Calculated properties

HISS run on Sn2CuLi2, film, in (001) orientation,, ca. 10 Å thick finished: electronic density of states near the Fermi level (within about 0.2 eV) = 0.431 states/eV per atom
HISS run on Hf3ZrBi2As2 in P3m1, (11-20) surface, 9.8 Å film finished: calculated band gap = 0.00 eV
hybrid DFT (HSE06) run on Pt6Te7I in R3m, #160, dopants far apart finished: electronic density of states near the Fermi level (within about 0.4 eV) = 0.262 states/eV per atom
EAM (force field) run on Mo3Ta in C2/m, #12, (100) facet, 6.3 Å slab (remark: doubtful) finished: specific surface energy = 2.52 J/m²
GFN1-xTB (tight binding) run on SnGe7 in C2/m, #12, Tl incorporated on the Sn sublattice (Tl_Sn), 1-in-4 replacement finished: electronic density of states near the Fermi level (within about 0.4 eV) = 0.146 states/eV per atom
SevenNet-l3i5 (machine-learned potential) run on Ta2ZrBa3O9 in P4/mmm, #123, Cl incorporated on the O sublattice (Cl_O) (site 2 of 4), 1-in-18 replacement finished: substitution energy E_sub = 4.42 eV
hybrid DFT (HSE06) run on Ga8P7As in P3m1, #156, Zn incorporated on the Ga sublattice (Zn_Ga) (site 6 of 8), 1-in-24 replacement (remark: doubtful: it includes the strain energy of another functional's geometry) finished: substitution energy E_sub = 1.12 eV
hybrid DFT (HSE06) run on Al3NbTi2 in Cmmm, #65, neutral Ti on the Nb site (Ti_Nb), 36-site supercell, all Δμ = 0 relative to the elemental phases (remark: doubtful: it includes the strain energy of another functional's geometry) finished: defect formation enthalpy ΔH_f = -0.06 eV
hybrid DFT (HSE06) run on Ta7W in P-4m2 (remark: doubtful: it includes the strain energy of another functional's geometry) finished: enthalpy of mixing ΔH_mix with respect to pure Pm-3n tungsten and Pm-3n tantalum = 10.85 meV/atom
DFT (PBEsol) run on InGaAs2, (110) film, about 8 Å thick, with Sb for the outermost As finished: electron affinity (EA) = 3.87 eV
DFT (PBEsol) run on Cr2NiS4 in I41/amd, #141 (remark: doubtful) finished: a-axis lattice constant = 6.748 Å, lattice parameter c = 9.541 Å
DFT (PBEsol) run on Al5Co4Ta in P4/mmm, #123 finished: electronic density of states near the Fermi level (within about 0.2 eV) = 0.488 states/eV per atom